## BaSrO4 [Cmmm], -0.5% biaxial strain in the (100) plane
GGA-PBEsol results
remark: doubtful: two programs disagree under PBEsol
static k value: 21

## LaZr3 [Cmmm, #65]
GGA-PBEsol results
N(E) within ~0.2 eV of EF: 1.343 states/eV per atom
mean Fermi velocity ⟨vF⟩: 3.636 10⁵ m/s
direction-averaged Drude plasma frequency: 5.157 eV
product of resistivity and electron mean free path, averaged over directions: 8.155 10⁻¹⁶ Ω m²

## CdZnSSe [P-6m2, #187]
HISS+SOC results
volume per atom: 20 Å³/atom

## BeZn3Se3Te [Pmm2, #25]
AM05+U results
calculated smallest direct gap: 1.551 eV

## InAl5N4As2 [R3, #146], +2.4% biaxial (0001) strain at constant perpendicular cell length
vdW-DF3-opt2 results
calculated band-gap energy: 0.6 eV

## SrPtO3 [Cmcm, #63]
r2SCAN+D3(BJ) results
volume per atom: 12 Å³/atom

## Pb3Sn3S2Se4 [P-3m1, #164]
SG4 results
lowest zone-center optical phonon frequency (negative if imaginary): 33.86 cm-1

## Cd2GeSiAs4 [I-4, #82], pressurized to 3 GPa
PET-OMat-S (machine-learned potential) results
volume per atom: 24 Å³/atom

## BaZrPb2O6 [P4mm, #99]
GGA-PBEsol results
lowest zone-center optical phonon frequency (negative if imaginary): -98.92 cm-1
average electronic part of the relative permittivity: 6.358
orientationally averaged refractive index in the long-wavelength limit: 2.521

## CuAuBi3 [P21/m]
GGA-PBEsol results
bulk modulus: 54 GPa

## Zn3HgSe4 [P-43m, #215]
PET-MAD-S 1.6+D3(BJ) (machine-learned potential) results
volume per atom: 24 Å³/atom

## TeSeO6 [Pnn2, #34]
r²SCAN results
average electronic part of the relative permittivity: 4.195
orientationally averaged refractive index in the long-wavelength limit: 2.048